DFT results

| Crystal | Case | Method | Remark | Electron affinity Eea of the termination with the higher vacuum energy, using the bulk conduction band edge [eV] | χ (bulk CBM, lower-E_vac side) [eV] |
|---|---|---|---|---|---|
| freestanding (110)-oriented monoclinic Hf0.5Zr0.5O2 (P21/c) thin film with a thickness of 8 cation layers | Hf/Zr alternating plane by plane, coverage of 3 added O (as peroxide) per 38 Å² on each face | r²SCAN+rVV10 | not checked against measurements; the k-mesh can miss a band edge | 4.10 | 3.60 |